Calculated properties

HSE06 hybrid DFT gives orthorhombic Pd4Hg3 (space group No. 71) a DOS within ~0.4 eV of EF of 0.264 states/eV per atom.